First-principles data

PBE+U predicts that Eu2Mn5Al12 (R-3m) has a net magnetization of 0.23 μB/atom.
DFT (LDA) gives Li3Cr2Zn3 (P4mm) (+1% (001) biaxial strain) a net magnetization of 0.95 μB/atom.
As measured, unstrained CoMnP (Pnma) has a saturation moment per atom of 1 μB (approximate). DFT (LDA) gives CoMnP (P-62m) (under uniaxial strain of +1.5% in the [1-100] direction) a net magnetization of 0.91 μB/atom.
SCAN gives TaTi2VO8 (Pmmm) (with the lattice vectors of TaTi2NbO8) a net magnetization of 0.16 μB/atom.
hybrid DFT (HSE06) gives TiV3O8 (P2/m) a net magnetization of 0.25 μB/atom.
DFT-PBE predicts that VO2 (I41/a) (on the lattice of NbO2) has a net magnetization of 0.33 μB/atom.
DFT-PBEsol predicts that CeAuSn (P63mc) (under uniaxial strain of -1% in the [0001] direction) has a net magnetization of 0.33 μB/atom.
LDA+U gives chromium orthoniobate (I-4m2) (+3% (001) biaxial strain) a net magnetization of 0.50 μB/atom.